stannite silver zinc tin sulfide, chromium-on-silver substitution (Cr_{Ag}), x_Cr = 25% / hybrid DFT (HSE06) / theoretical gap between filled and empty levels 0.105 eV / net spin moment of the cell 4.998 μB / largest spin moment on one atom 4.051 μB
Hg4Mg6SSeTe8 (Pm) / DFT-PBEsol / bulk modulus 40 GPa
potassium calcium bromide(11-20) surface (R-3), 7.6 Å slab / WC (remark: doubtful: it includes the strain energy of another functional's geometry) / surface energy 0.21 J/m²
Hf2Si2Ti (P4/mbm) / DFT (r2SCAN) / lattice constant a 6.801 Å / lattice constant c 3.699 Å / density 8.948 g/cm³ / mean distance to the nearest neighbour 2.574 Å / mean distance from Si to its 9 nearest neighbours 2.691 Å
AsPRh2Ti2 (P-4m2) / DD-RSH-CAM / theoretical band gap 1.55 eV
Al2TiV (P4/mmm), neutral aluminum vacancy (Vac_{Al}), pure-element reservoirs, 36-atom supercell / MACE-MPA-0 (machine-learned potential) / formation energy 2.72 eV
AlCs6Sb3(0 1 0) surface (P21/m), 12.9 Å slab / DFT (r2SCAN) / theoretical smallest direct gap 0.777 eV
AlGaPd(1 0 0) surface (I4mm), 10.0 Å slab / DFT-PBEsol / density of states within about 0.2 eV of the Fermi level 0.253 states/eV per atom